r2SCAN-D4//rev-vdW-DF2 predicts that the sublimation 1/2 Zn2(S2CNEt2)2(Et)2(s) → ZnC7H15NS2(g) (molecular crystal, space group P21/c, 2 formula units per primitive cell) (remark: the same calculation in rev-vdW-DF2 missed its lab check on differences between like compounds) has a ΔE_sub (static, no vibrations) of 119.5 kJ mol⁻¹ and a molar enthalpy of sublimation at T = 298 K of 116.0 kJ mol⁻¹.